| crystal | system | method | Bader charge of Hf (ground state) [e] | Bader charge of Hf (with the core hole, counting its charge) [e] |
|---|---|---|---|---|
| hydroxylated monoclinic HfO2(-111), with 2.3 terminal OH and 2.3 bridging OH per nm² | surface Hf atom (bonded to 7 O, and to F of the adsorbate; 1.9 Å below the adsorbate-free surface's top heavy atom) beside intact adsorbed WF6, coverage 0.76 per nm² | r2SCAN on r2SCAN+rVV10 geometries | 2.68 | 2.84 |